formula	symmetry	case	theory	remark	result
orthorhombic Ti3Sn	-	-	GGA-PBEsol	-	average volume per atom 17.4 Å3/atom
ordered PtAl0.25Ga1.75	P-43m, cubic	-	GGA-PBEsol	-	ρ 10.40 g/cm³; average distance from each atom to its closest neighbor 2.554 angstrom; lattice parameter a 5.913 angstrom; average distance between Ga and its 4 nearest neighbours 2.563 angstrom; average distance between Al and its 4 nearest neighbours 2.542 angstrom
GaAlAsSb	P3m1, trigonal	substitutional Se on the Sb site, biaxially strained by -2% in the ordered crystal's own (0001) plane, 1 out of 9	LDA	-	lattice parameter a 4.034 angstrom; c lattice constant 6.879 angstrom; ⟨dNN⟩ (dopant site, 4-fold coordination) 2.513 angstrom; volumetric strain based on volume per atom 0.014 %
(010)-oriented GaAl2P2As surface	Imm2, orthorhombic	thickness t = 5.9 Å	HSE06@PBE	-	electron affinity 4.80 eV
B12Ge2C	Cm, monoclinic	-	MACE-MPA-0 (machine-learned potential)	doubtful: the cell and its end members may not have kept one structure	mixing energy relative to B4C and B4Ge in the Cm structure 33.40 meV per atom
AlGa5P6	Cm, monoclinic	-	HSE06@PBE	-	theoretical lowest direct bandgap 2.432 eV
(100)-oriented Pd2Ni5 surface	C2/m, monoclinic	thickness t = 4.2 Å	LDA	-	E_vac − EF 5.18 eV
Hg2SSe	P3m1	-	GGA-PBE	doubtful	G_Hill 13.65 GPa; VRH-averaged elastic modulus E 37.27 GPa; elastic constant C11 64.93 GPa; elastic constant C12 40.59 GPa; elastic constant C13 31.67 GPa; elastic constant C33 77.18 GPa
InGa5Al2P8	I-4	-	GFN1-xTB (tight binding)	-	G_Hill 36.22 GPa; VRH-averaged elastic modulus E 92.87 GPa; highest zone-center phonon frequency of the computed cell 399.9 cm⁻¹; Poisson's ratio (Voigt–Reuss–Hill average) 0.282; Vickers hardness HV from an empirical formula 5.469 GPa; polycrystalline P-wave velocity 5.813 km s⁻¹
Sc2Ge2S5	-	substitutional Cl on the S site (next to 3 Sc) in a sheet, 1 in every 20 substituted	GGA-PBEsol	-	lattice parameter a 3.734 angstrom; thickness between the outermost atoms 12.06 angstrom; ⟨dNN⟩ (dopant site, 3-fold coordination) 2.598 angstrom; relative variation of the area per atom 0.250 %
ZrSnSe2Te2	Pm	sheet, 2 layers	GGA-PBEsol	doubtful	E_vac − EF 5.45 eV
Y2RhZn	P4/mmm	-	vdW-DF-cx	-	D(E) averaged from about 0.4 eV below to about 0.4 eV above EF 0.690 states/eV per atom